a single Cu adatom on bare Si0.5Ge0.5(100), with buckled dimers (p(2×2)), unreacted with the surface | rev-vdW-DF2 (remark: the same calculation in r2SCAN+rVV10 missed its lab check) | adatom binding energy E_b, free-atom reference (positive = bound) 2.46 eV
diamond cubic silicon in Fd-3m, Fe(i) defect, charge +1, spin 3/2, about C3v symmetry, nucleus: Si with 4 Si at 2.35 to 2.39 Å and 1 Fe at 2.78 Å, 2.78 Å from the atom with the most spin, mean of 3 alike | DD-PBE0 on HSE06 geometries | local spin population from Voronoi analysis -0.012 electrons
ZrO2 glass, one H2 molecule | r2SCAN on r2SCAN+rVV10 geometries (remark: not checked against measurements; a learned potential made the glass; for the intact gas, which may also react with the glass; in some cells the gas reacts beyond the saddle, or a lower path may be missing) | median activation energy of permeability for 5 model cells (peak of the lowest-barrier path across the glass, gas-phase reference) 2.15 eV | median diffusion barrier over 5 cells (highest point on the lowest-barrier path through the glass, relative to the lowest-energy site) 1.71 eV
XeF2 on the wurtzite ZnO(10-10) facet, hydroxylated with 3.0 terminal and 3.0 bridging OH per nm² and carrying 3.0 H2O per nm², coverage 0.75 per nm², reacted: split into Xe (unbound) and 2 × F (on Zn), 2 Xe-F bonds opened | ωB97M-V//r2SCAN+rVV10 (remark: not checked against measurements; other products may be lower) | energy of reactive adsorption from the gas phase, negative for exothermic adsorption -2.16 eV
a-WO3 surface (4.1 OH nm⁻²) representing the native oxide of tungsten, bis(ethylcyclopentadienyl)ruthenium adsorbed on a full inhibitor layer of butylphosphonic acid (bound by BuPO3H2 + OH* → PC4H10O3* + H2O; 1.4 per nm²), 1.46 nm² cell, gas at 10 Pa | transition-state theory on rev-vdW-DF2//r2SCAN+rVV10 (remark: not checked against measurements; its electronic state is in doubt; one patch of a glass that a learned potential made; with estimated vibrations) | log₁₀ of the equilibrium fractional surface coverage of the undissociated molecule at 250 °C, reactions excluded -5.8
atomic F adsorbed on GaAs(110), with one OH on each top Ga and one H on each top As, coverage 0.74 per nm², reacted: HF (with H from the surface, unbound) | rev-vdW-DF2//r2SCAN+rVV10 (remark: not checked against measurements; the surface is metastable, as it has a lower form; other products may be lower) | energy of reactive adsorption from the gas phase, negative for exothermic adsorption -3.91 eV
wurtzite-type GaN with calcium substituted on 8.33% and hafnium on 8.33% of the cation sites, stress-free, one quasi-random Ga40Ca4Hf4N48 cell | HSE06 (remark: not checked against measurements) | unit-cell parameter a 3.271 Å | unit-cell edge c 5.230 Å
cubic boron arsenide, V(B)–H(i) complex, in its lowest form at each charge | r2SCAN (remark: not checked against measurements) | lowest diagonal component of the elastic dipole tensor in its principal axes, for charge state -1 and a Fermi level at the valence band edge (positive if it swells the crystal) -3.4 eV | elastic dipole tensor, middle principal component, q = -1, E_F at VBM, positive if the defect expands the lattice 1.2 eV | most positive principal value of the elastic dipole tensor for charge state -1, Fermi level pinned at the VBM (positive for an expansive defect) 5.2 eV
clean (0001) surface of ruthenium, Cl atom (bonded to Si, and to Ru of the surface) of intact adsorbed SiCl2, coverage 0.99 per nm² | r2SCAN ΔSCF on r2SCAN+rVV10 geometries (remark: its lab check passed, but had no case like this; at best metastable, as a reacted form is lower) | Cl 2p3/2 core-level binding energy relative to E_F (calibrated against one experimental peak) 198.73 eV
Co(C5H5)2 in solid form, molecular crystal, space group P21/c, 2 formula units per primitive cell, hypothetical packing copied from the Fe analogue | r2SCAN+rVV10//rev-vdW-DF2 (remark: the same calculation in rev-vdW-DF2 missed its lab check on differences between like compounds; melting and decomposition are ignored; the crystal's vibrations may need more k-points) | log10(p_vap/Pa) at 0 °C -1.1 | log10(p_vap/Pa) at 25 °C 0.2 | log10(p_vap/Pa) at 50 °C 1.3 | log10(p_vap/Pa) at 100 °C 3.1 | sublimation temperature at 1 Torr vapor pressure 344 K
SiF3I(ads) on NiSi(111) with Ni/Si termination | optB88-vdW//rev-vdW-DF2 (remark: the same calculation in rev-vdW-DF2 missed its lab check on binding energies) | adsorption free energy in the harmonic approximation at 200 °C and 10 Pa 0.75 eV | adsorption free energy in the harmonic approximation at 300 °C and 10 Pa 0.99 eV | adsorption free energy in the harmonic approximation at 400 °C and 10 Pa 1.22 eV
CH3 adsorbed on Si-terminated C54-TiSi2(111) | detailed balance with unit sticking on rev-vdW-DF2 (remark: this method missed its lab check on binding energies) | log10 k_des(200 °C) in s⁻¹ -5.5 | log10 k_des(300 °C) in s⁻¹ -1.7 | log10 k_des(400 °C) in s⁻¹ 0.9